Calculated properties

[PBEsol] KNaMg2As2 [P4mm] (remark: without LO-TO splitting): highest-frequency Γ mode without LO–TO splitting = 300 cm^-1
[PET-OMAD-S (machine-learned potential)] SrLaNaSSe2 [Cmcm], on the lattice of SrLaAgSSe2 (remark: without LO-TO splitting): highest-frequency Γ mode without LO–TO splitting = 302 cm^-1
[SevenNet-0 (machine-learned potential)] tetragonal InHg₂CuSe₄ [I4̄, #82], ε_biax = +0.5% in the (001) plane (remark: without LO-TO splitting): highest-frequency Γ mode without LO–TO splitting = 188 cm^-1
[LDA] Ni2AuAg [Fm-3m] (remark: without LO-TO splitting): highest-frequency Γ mode without LO–TO splitting = 225 cm^-1